Crystal & System & Method & Mean bond distance of O to its bonded neighbours [angstrom] \\
\hline
wurtzite ZnO with substitutional Li on 8.33% of cations, charge-compensated by O vacancies on 4.17% of the O sublattice & stress-free, one quasi-random Zn44Li4O46 cell & r2SCAN+rVV10 & 1.953 \\
Be-doped polar orthorhombic ZrO$_{2}$ (Pca2₁) with Be on 3.12% of cation sites and charge-compensating vacancies on 1.56% of O sites & (111) film at -2% biaxial strain, one quasi-random Zr31BeO63 cell & r2SCAN+rVV10 & 2.101 \\